{"formula": "hexagonal YGaO3", "sg": "No. 185", "case": "iron replacing gallium (Fe_Ga), 1 of 6 replaced", "xc": "HSE06", "remark": "doubtful", "calculated widest gap near the Fermi level [eV]": 3.649}
{"formula": "Nb3C2", "sg": "R-3c", "case": "neutral H interstitial, 40-atom cell, C-rich", "xc": "PBEsol", "formation energy [eV]": -0.5}
{"formula": "K3NbO2S2", "sg": "No. 42", "xc": "MACE-MPA-0 (machine-learned potential)", "volume [Å³ per atom]": 28}
{"formula": "HCdOF (100) surface", "sg": "No. 31", "case": "12.1 Å thick layer", "xc": "HSE06", "surface energy [J/m²]": 0.6}